DFT results

Crystal & Case & Functional & Remark & Result \\
\hline
wurtzite-structure AlN containing 8.33 at.% zinc and 8.33 at.% silicon relative to total cations & (0001) film, -2% biaxial strain, Al40Zn4Si4N48 SQS cell, homogeneous polarization switching via the h-BN-like structure & DFT (PBEsol) & not checked against measurements & polarisation switching barrier 569.4 meV per formula unit; total energy change on polarization reversal with the dopant configuration frozen 0.6 meV per formula unit; Psp (half the switching charge along c) 145.4 μC/cm2 \\
aqueous reaction Si(OH)2(OSiH3)(CH=CH2) + HF → SiF(OH)2(CH=CH2) + SiH3(OH) & 1 M undissociated species in pure water, implicit solvent only & PBE0-D3(BJ)/SMD//B3LYP-D4 & checked against only a few measurements; the continuum hydrates HF too weakly & G(products) − G(reactants) at 25 °C -29.7 kJ/mol \\
Gd/F co-substituted rutile TiO2 (1 Ti-site Gd and 1 O-site F per 8 f.u.) & lowest-energy configuration in the search, zero-stress geometry, symmetry P1, a ≤ b along the parent rutile axes & r2SCAN+rVV10 & not checked against measurements; from finite fields, so perhaps 2-3% low & high-frequency dielectric constant along a 5.31; high-frequency relative permittivity ε∞ in the b direction 5.32; electronic (ion-clamped) permittivity along c 6.11 \\
dehydrated a-SiO2 (strained, exposed Si sites, 1.4 free OH nm⁻²) & C atom (bonded to 3 H and C; one of 4 alike) of intact adsorbed SiH3(NiPr2), adsorbed at a surface density of 0.69 × 10¹⁴ per cm² & HSE06 ΔSCF on r2SCAN+rVV10 geometries & not checked against measurements; one small patch, and a learned potential made the glass; the surface is metastable, as it has a lower form; at best metastable, as a reacted form is lower & C 1s core-level shift with respect to C bound to 3 H and another C in gaseous SiH3(NiPr2) 0.23 eV \\